DFT results

| crystal | space group | functional | result |
|---|---|---|---|
| Cu4HfS4 | I-42m | r2SCAN+rVV10 | theoretical density 5.77 g cm⁻³; energy above the convex hull of competing phases 66 meV atom⁻¹; E_coh 4.64 eV atom⁻¹ |
| CsIBr2 | R-3m | rev-vdW-DF2 | volume 38.7 Å3/atom |